Simulation summary

1. wurtzite GaN co-doped with Be (4.17% of cation sites) and Zr (4.17% of cation sites), stress-free, one quasi-random Ga44Be2Zr2N48 cell: LDA (remark: the same calculation in r2SCAN+rVV10 missed its lab check) in-plane optical dielectric constant (perpendicular to c) 5.79, ε∞,∥ 5.98
2. pristine tungsten (110) substrate, surface W atom (bonded to 10 W, and to Cl of the adsorbate; level with the adsorbate-free surface's top heavy atom; one of 2 alike) beside the adsorbed product of the step TiCl4 → TiCl3* + Cl*, coverage 0.88 per nm²: r2SCAN ΔSCF on r2SCAN+rVV10 geometries (remark: its lab check passed, but had no case like this; the product may have lower forms) W 4f7/2 binding energy (referenced to the Fermi level, calibrated to one measured line) 31.23 eV, binding energy offset of the tungsten 4f7/2 photoemission peak from the substrate's own peak -0.16 eV, initial-state W 4f7/2 chemical shift referenced to the substrate signal 0.03 eV, final-state contribution to the W 4f7/2 core-level shift relative to the substrate peak -0.19 eV
3. complex between the products ScH3 and HBr of the gas-phase ScH2Br + H2 protolysis, singlet: ωB97X-D3(BJ) entropy difference ΔS vs. free reactants (298 K, 1 bar) -84.0 J/(mol K), total Hirshfeld charge of the reactant 1 fragment 0.11 e
4. interstitial H in amorphous In-Si-O with an In/Si atomic ratio of 14/1, mean over sites: DD-PBE0 (remark: a learned potential made the glass; leaves out levels buried in the valence band, so may be too shallow) Kohn-Sham eigenvalue of the occupied H state minus E_CBM (q = -1) -2.19 eV
5. W2N [I41/amd], Pd migration by the interstitial mechanism: optB86b-vdW on r2SCAN geometries (remark: not checked against measurements; the host's order may not be its lowest; a lower, disordered structure isn't counted) barrier to migration parallel to the (001) plane 2.37 eV, 3D migration barrier 2.58 eV, solution energy at the highest saddle point, relative to bulk Pd 7.51 eV
6. adlayer of dmap on Al/Cu-terminated θ-CuAl2(101), 1.41 nm² cell, dmap: 1-dimethylamino-2-propoxide: RPBE//rev-vdW-DF2 (remark: not checked against measurements) ΔEf per adsorbate at θ = 0.7 nm⁻² (ref. CH4(g), H2O(g), NH3(g), H2(g)) 4.88 eV, ΔEf per adsorbate at θ = 1.4 nm⁻² (ref. CH4(g), H2O(g), NH3(g), H2(g)) 5.28 eV, ΔEf per adsorbate at θ = 2.1 nm⁻² (ref. CH4(g), H2O(g), NH3(g), H2(g)) 5.33 eV, ΔEf per adsorbate at θ = 4.3 nm⁻² (ref. CH4(g), H2O(g), NH3(g), H2(g)) 5.84 eV
7. C54-TiSi2(111) surface step TiF4(a) → TiF3(a) + F(a) (Si-terminated, 8.8 CH3/nm² preadsorbed), 1.36 nm² cell: harmonic transition-state theory on optB88-vdW//rev-vdW-DF2 (remark: the same calculation in rev-vdW-DF2 missed its lab check on clean surfaces' barriers; the surface itself rearranges; the layer rearranges into a higher form than its reference, and a lower one may exist; may include a further rebuilding of the surface; DFT didn't follow the whole path; may be too fast, as any rise to the separated fragments isn't counted) log10 k_fwd (s⁻¹) at 200 °C -4.6, log10 k_fwd (s⁻¹) at 300 °C -1.9, log10 k_fwd (s⁻¹) at 400 °C -0.1, decadic logarithm of the reactive sticking coefficient at 300 °C in the absence of blocking by the layer -13.5
8. gas-phase reaction WF4I2 + HI → WF3I3 + HF: PBE0-D3(BJ)//ωB97X-D3(BJ) (remark: the same calculation in ωB97M-V missed its lab check on transition metals' reaction enthalpies) H(products) − H(reactants) at 298 K 39.2 kJ/mol
9. intermediate minimum along the reaction coordinate for Ga–N scission by HCl in the water-solvated GaN model cluster GaF2(H2O)-NHGa(OH)2(H2O), 3 further explicit waters, etchant at 1 mol/L, its parts already together, a path on which the metal first binds the new group; at this point: with the bond whole and a new group other than water on the metal: ωB97M-V/SMD//B3LYP-D4 Wiberg bond order (WBO) of the gallium–nitrogen bond to the leaving group 0.52, IAO-derived charge of the gallium center 1.23 e, IAO-derived partial atomic charge on the N being displaced -0.95 e, Wiberg bond order (WBO) of the new gallium–chlorine bond 0.81
10. Si-terminated bare CoSi2(111) surface (outermost trilayer Si-Co-Si), surface Co atom (bonded to 7 Si, and to N of the adsorbate; 0.4 Å below the adsorbate-free surface's top heavy atom) beside intact adsorbed benzotriazole, coverage 0.91 per nm²: r2SCAN ΔSCF on r2SCAN+rVV10 geometries (remark: its lab check passed, but had no case like this) binding energy offset of the cobalt 2p3/2 photoemission peak from the substrate's own peak 0.06 eV, initial-state Co 2p3/2 chemical shift referenced to the substrate signal 0.27 eV, final-state contribution to the Co 2p3/2 core-level shift relative to the substrate peak -0.21 eV
11. ZrS2-supported ZrSSe layer (S-Zr-Se bottom to top) in AbC AbC registry, sites lettered from the bottom, anions in capitals, strained to a common lattice: rev-vdW-DF2 (remark: not checked against measurements) valence band maximum with respect to the top-surface vacuum level -5.953 eV, CBM vs. vacuum (top surface) -5.498 eV
12. clean Si(001)-2×1 whose outermost atomic layer is Ge, reaction Sb (second layer) + Ge (top layer) → Sb (top layer) + Ge (second layer) (direct exchange between the top two layers; the two bonded atoms swap places directly, with no adatom or vacancy to help), 2.36 nm² cell: RPBE//r2SCAN+rVV10 (remark: not checked against measurements; its electronic state is in doubt) activation energy (largest minimum-to-saddle rise) 0.97 eV, backward barrier, largest climb from a minimum to a saddle 1.49 eV